Computed values

Crystal & Space group & Theory & Lowest zone-center optical phonon frequency (negative if imaginary) [1/cm] \\
\hline
BaKAs & P6$_{3}$/mmc & optPBE-vdW & 56.45 \\